According to GFN1-xTB (tight binding), 1T-tungsten disulfide (under 0.5 GPa) has a mean density of states in a window of roughly ±0.2 eV centred on EF of 0.370 states/eV per atom, an average band velocity magnitude at EF of 4.453 10⁵ m/s and an enthalpy difference with respect to the R3m structure of 261.0 meV atom⁻¹. At the PBEsol level, LiAuCuAl (F4̄3m, cubic) (lattice parameters set to LiAuAgAl values) shows a mean density of states in a window of roughly ±0.2 eV centred on EF of 0.286 states/eV per atom and an average band velocity magnitude at EF of 11.24 10⁵ m/s. At the PBE level, Ag₂Cu₃InSn₂ (Pm, monoclinic) ((100) biaxial strain, ε∥ = +2%, ε⊥ = 0) shows a mean density of states in a window of roughly ±0.2 eV centred on EF of 0.368 states/eV per atom, a ΔE vs. the undeformed cell of 6.405 meV atom⁻¹ and an average in-plane stress (tensile positive) of 2.780 GPa. At the PBEsol level, MnPtAs (F4̄3m, cubic) (lattice parameters set to MnPtSb values) shows a mean density of states in a window of roughly ±0.2 eV centred on EF of 0.343 states/eV per atom, an average band velocity magnitude at EF of 5.948 10⁵ m/s, a spin polarization P close to the Fermi level of 50.32 % and a max. atomic spin moment ms of 3.868 μ_B. At the optB86b-vdW level, LaScTiBiO₆ (Pm, monoclinic) (remark: doubtful) shows a mean density of states in a window of roughly ±0.2 eV centred on EF of 0.041 states/eV per atom. At the LDA level, hexagonal rhenium diboride (P6₃/mmc, hexagonal) shows a mean density of states in a window of roughly ±0.2 eV centred on EF of 0.214 states/eV per atom. At the LDA level, SnZr2Te6 (P-3m1) (on the lattice of SnPt2Te6) shows a mean density of states in a window of roughly ±0.2 eV centred on EF of 0.417 states/eV per atom. According to r2SCAN+SOC, CrSi2-type tantalum digermanide has a mean density of states in a window of roughly ±0.2 eV centred on EF of 0.343 states/eV per atom. At the LDA level, TaSn₂S₆ (P3̄m1, trigonal) (under 3 GPa) shows a mean density of states in a window of roughly ±0.2 eV centred on EF of 0.227 states/eV per atom. At the AM05 level, Ti₃Nb₂Cu₅ (P3m1, trigonal) (under 10 GPa) (remark: doubtful: the average over energy may be far from the value at the Fermi level itself, and can even change the other way) shows a mean density of states in a window of roughly ±0.2 eV centred on EF of 0.916 states/eV per atom. According to PBE, GaAlNAs (P3m1) (on the lattice of GaAlNP) has a mean density of states in a window of roughly ±0.2 eV centred on EF of 0.132 states/eV per atom. According to PBEsol, ordered MnSe₀.₅Te₀.₅ (P4̄m2, tetragonal) (remark: not the ground state) has a mean density of states in a window of roughly ±0.2 eV centred on EF of 0.536 states/eV per atom, an average band velocity magnitude at EF of 2.327 10⁵ m/s, a spin polarization P close to the Fermi level of -36.72 % and a max. atomic spin moment ms of 4.251 μ_B. At the r2SCAN level, TiTaRu₂ (Fm3̄m, cubic) (lattice parameters set to TiTaMo₂ values) (remark: doubtful) shows a mean density of states in a window of roughly ±0.2 eV centred on EF of 0.897 states/eV per atom. Experiment gives Bi (R-3m) a shear modulus of 12 GPa (cast) and a Young's modulus of 32 GPa (in tension). At the r2SCAN level, simple cubic bismuth shows a mean density of states in a window of roughly ±0.2 eV centred on EF of 0.534 states/eV per atom, an average band velocity magnitude at EF of 17.61 10⁵ m/s, a G_Hill of 20.15 GPa, a Young's modulus (Voigt–Reuss–Hill average) of 53.35 GPa, a C11 of 129.8 GPa and a C12 of 10.81 GPa. According to PBEsol, FePtPdNi (Pmmm) (-3.6% biaxial strain in the (001) plane) has a mean density of states in a window of roughly ±0.2 eV centred on EF of 0.808 states/eV per atom, an average band velocity magnitude at EF of 3.124 10⁵ m/s, a spin polarization P close to the Fermi level of -58.75 % and a max. atomic spin moment ms of 3.183 μ_B. At the PBE level, Fe5Co3Ni2 (P4/mmm) shows a mean density of states in a window of roughly ±0.2 eV centred on EF of 1.043 states/eV per atom, a spin polarization P close to the Fermi level of -70.94 % and a max. atomic spin moment ms of 2.680 μ_B. According to r2SCAN, Co₂OS (P6̄m2, hexagonal) (remark: doubtful) has a mean density of states in a window of roughly ±0.2 eV centred on EF of 0.473 states/eV per atom. At the r2SCAN level, RuMo7 (P2/m) shows a mean density of states in a window of roughly ±0.2 eV centred on EF of 0.836 states/eV per atom. At the LDA level, ordered Si₀.₅Ge₀.₂₅Sn₀.₂₅ (Pmma, orthorhombic) shows a mean density of states in a window of roughly ±0.2 eV centred on EF of 0.119 states/eV per atom. At the LDA level, AuScZn2 (Fm-3m) shows a mean density of states in a window of roughly ±0.2 eV centred on EF of 0.298 states/eV per atom and an average band velocity magnitude at EF of 6.533 10⁵ m/s. According to PBE, β-cobalt aluminide has a mean density of states in a window of roughly ±0.2 eV centred on EF of 0.436 states/eV per atom. According to LDA, MoPt (P6̄m2, hexagonal) ((0001) biaxial strain, ε = -2%) has a mean density of states in a window of roughly ±0.2 eV centred on EF of 0.752 states/eV per atom and an average band velocity magnitude at EF of 5.850 10⁵ m/s. According to r2SCAN+rVV10, Mo₄S₃ (R3̄m, rhombohedral) has a mean density of states in a window of roughly ±0.2 eV centred on EF of 0.660 states/eV per atom. According to LDA, ZrVSi (P4/nmm, tetragonal) (sheared by +3% between the [001] and [100] axes) has a mean density of states in a window of roughly ±0.2 eV centred on EF of 0.486 states/eV per atom, a ΔE vs. the undeformed cell of 4.802 meV atom⁻¹ and a tangential stress of 3.290 GPa.